Computed values

r2SCAN+rVV10 gives the reaction HF(g) → F(surface) + 1/2 H2(g) on initially bare Al(110), after adsorbing 2.2 F per nm² (0.90 nm² cell) (remark: this method missed its lab check) an avg. reaction energy, zero to current coverage of -1.73 eV.
rev-vdW-DF2//r2SCAN+rVV10 predicts that the reaction H(g) → H(surface) on Si(110):H with one H on every top-layer Si atom, plus 4.8 adsorbed H per nm² (1.25 nm² cell) (remark: r2SCAN+rVV10 missed its lab check on metals; a rebuilt layer, which a real surface needn't reach) has an avg. reaction energy, zero to current coverage of -2.35 eV.
r2SCAN+rVV10 gives the reaction HCl(g) → HCl(surface, split or whole) on amorphous HfO2 with 6.7 OH/nm² after adsorption of 5.0 HCl/nm² (1.20 nm² cell) (remark: not checked against measurements; a rebuilt layer, which a real surface needn't reach; one patch of a glass that a learned potential made) an avg. reaction energy, zero to current coverage of -1.30 eV and a mean energy of reaction for raising the coverage from 3.3 per nm² to this value of -0.92 eV.
rev-vdW-DF2//r2SCAN+rVV10 predicts that the reaction O(g) → O(surface) on O-adsorbed Cu(100) (θ = 23.7 O/nm², initially adsorbate-free surface) (1.01 nm² cell) (remark: r2SCAN+rVV10 missed its lab check; a rebuilt layer, which a real surface needn't reach; its electronic state is in doubt; r2SCAN+rVV10's magnetism here may be an artefact) has an avg. reaction energy, zero to current coverage of -4.47 eV.
rev-vdW-DF2//r2SCAN+rVV10 gives the reaction HCl(g) → HCl(surface, split or whole) on otherwise clean (10-10) surface of β-Si3N4 at an adsorbed HCl coverage of 2.3 nm⁻² (1.32 nm² cell) (remark: not checked against measurements; a rebuilt layer, which a real surface needn't reach) an avg. reaction energy, zero to current coverage of -4.12 eV and a mean energy of reaction for raising the coverage from 1.5 per nm² to this value of -4.21 eV.
HSE06//r2SCAN+rVV10 gives the reaction NH2(surface) + HCl(g) → Cl(surface) + NH3(g) on AlN(0001) with every outermost Al singly capped (NH2:NH3 = 3:1), following NH2 → Cl ligand exchange at 6.0 nm⁻² (1.00 nm² cell) (remark: not checked against measurements; a rebuilt layer, which a real surface needn't reach; the polar slab has an unscreened field) an avg. reaction energy, zero to current coverage of -0.92 eV and a mean energy of reaction for raising the coverage from 3.0 per nm² to this value of -0.84 eV.
r2SCAN+rVV10 gives the reaction Br(g) → Br(surface) on initially bare Si0.5Ge0.5(100), with buckled dimers (p(2×2)), after adsorbing 3.3 Br per nm² (1.23 nm² cell) (remark: this method missed its lab check on metals; one random arrangement of the alloy) an avg. reaction energy, zero to current coverage of -3.43 eV.
r2SCAN+rVV10 predicts that the reaction H(g) → H(surface) on initially clean w-ZnO(10-10) with 1.5 × 10¹⁴ adsorbed H atoms/cm² (1.34 nm² cell) (remark: not checked against measurements) has an avg. reaction energy, zero to current coverage of -2.63 eV.
HSE06//r2SCAN+rVV10 predicts that the reaction S(surface) + 1/2 Cl2(g) → Cl(surface) + 1/2 S2(g) on MoS2 monolayer with Cl on 2.9 S sites per nm² (1.40 nm² cell) (remark: not checked against measurements) has an avg. reaction energy, zero to current coverage of 1.68 eV.
RPBE//r2SCAN+rVV10 predicts that the reaction O(surface) + Br2(g) → 2 Br(surface) + 1/2 O2(g) on rutile TiO2 with 2.6 substitutions per nm² (2 Br for one O) on its originally clean (110) facet (1.15 nm² cell) (remark: not checked against measurements; a rebuilt layer, which a real surface needn't reach; sensitive to the slab's thickness) has an avg. reaction energy, zero to current coverage of 1.29 eV.
rev-vdW-DF2//r2SCAN+rVV10 predicts that the reaction HF(g) → F(surface) + 1/2 H2(g) on half-monolayer (2×1)-O structure on Mo(110), with O in threefold-coordinated hollows, after adsorbing F at an areal density of 14.3 × 10¹⁴ cm⁻² (1.12 nm² cell) (remark: r2SCAN+rVV10 missed its lab check; a rebuilt layer, which a real surface needn't reach) has an avg. reaction energy, zero to current coverage of -0.63 eV.
RPBE//r2SCAN+rVV10 gives the reaction HF(g) → F(surface) + 1/2 H2(g) on F-adsorbed Ru(0001) (θ = 1.3 F/nm², initially adsorbate-free surface) (0.76 nm² cell) (remark: r2SCAN+rVV10 missed its lab check) an avg. reaction energy, zero to current coverage of -0.04 eV.
RPBE//r2SCAN+rVV10 gives the reaction O(surface) + 2 HCl(g) → 2 Cl(surface) + H2O(g) on initially bare α-quartz SiO2(0001), closed by siloxane bridges, after replacing 1.4 O per nm² by 2 Cl each (1.44 nm² cell) (remark: not checked against measurements; a rebuilt layer, which a real surface needn't reach) an avg. reaction energy, zero to current coverage of 0.31 eV and a mean energy of reaction for raising the coverage from 0.7 per nm² to this value of -0.02 eV.
HSE06//r2SCAN+rVV10 gives the reaction O(surface) + 2 HF(g) → 2 F(surface) + H2O(g) on Al2O3 (amorphous, initially bare) after 2-for-1 substitution of F for O at 2.7 O sites per square nanometer (1.11 nm² cell) (remark: not checked against measurements; a rebuilt layer, which a real surface needn't reach; one patch of a glass that a learned potential made; the slab may be too thin) an avg. reaction energy, zero to current coverage of -2.31 eV and a mean energy of reaction for raising the coverage from 0.9 per nm² to this value of -2.01 eV.
rev-vdW-DF2//r2SCAN+rVV10 predicts that the reaction O(surface) + Br2(g) → 2 Br(surface) + 1/2 O2(g) on (-111) surface of monoclinic ZrO2, bare at first, after ligand exchange of 3.0 O per nm² at a ratio of 2 Br per O (1.33 nm² cell) (remark: not checked against measurements) has an avg. reaction energy, zero to current coverage of -0.07 eV.